Crystal  Symmetry  Theory  Result
Ag3Na3Sb2  R-3m  PET-OMat-S+D3(BJ) (machine-learned potential)  second-order elastic constant C44 9.60 GPa; Poisson's ratio (Voigt–Reuss–Hill average) 0.332; polycrystalline P-wave velocity 3.001 km/s; isotropic aggregate VS 1.504 km/s; Debye temperature derived from elastic moduli 173.2 K
Ag3NbS4  P-43m  PBEsol  second-order elastic constant C44 9.44 GPa; Poisson's ratio (Voigt–Reuss–Hill average) 0.288; polycrystalline P-wave velocity 3.378 km/s; isotropic aggregate VS 1.843 km/s; Debye temperature derived from elastic moduli 206.2 K
CaNi3Al2  P6/mmm  SevenNet-l3i5 (machine-learned potential)  second-order elastic constant C44 60.82 GPa; Poisson's ratio (Voigt–Reuss–Hill average) 0.282; polycrystalline P-wave velocity 6.283 km/s; isotropic aggregate VS 3.463 km/s; Debye temperature derived from elastic moduli 464.3 K
SeTe3Zn4  P3m1  Stillinger-Weber (force field)  second-order elastic constant C44 23.62 GPa; Poisson's ratio (Voigt–Reuss–Hill average) 0.323; polycrystalline P-wave velocity 4.208 km/s; isotropic aggregate VS 2.153 km/s; Debye temperature derived from elastic moduli 239.6 K
As4GeHg2Sn  I-4  PET-OMat-S (machine-learned potential)  second-order elastic constant C44 29.24 GPa; Poisson's ratio (Voigt–Reuss–Hill average) 0.315; polycrystalline P-wave velocity 3.510 km/s; isotropic aggregate VS 1.824 km/s; Debye temperature derived from elastic moduli 199.7 K
Rh2TaZn  P4/mmm  PET-MAD-S 1.6 (machine-learned potential)  second-order elastic constant C44 92.70 GPa; Poisson's ratio (Voigt–Reuss–Hill average) 0.364; polycrystalline P-wave velocity 4.594 km/s; isotropic aggregate VS 2.127 km/s; Debye temperature derived from elastic moduli 291.8 K
AsBaO6Rh  P312  optPBE-vdW  second-order elastic constant C44 34.47 GPa; highest spin moment of any atom 0.986 μB; Poisson's ratio (Voigt–Reuss–Hill average) 0.321; polycrystalline P-wave velocity 5.394 km/s; isotropic aggregate VS 2.772 km/s; Debye temperature derived from elastic moduli 377.0 K
GeSi2Sn2  R-3m  PET-MAD-S 1.6 (machine-learned potential)  second-order elastic constant C44 26.75 GPa; Poisson's ratio (Voigt–Reuss–Hill average) 0.283; theoretical Vickers hardness (Hv, empirical model) 4.497 GPa; polycrystalline P-wave velocity 4.602 km/s; isotropic aggregate VS 2.532 km/s; Debye temperature derived from elastic moduli 282.9 K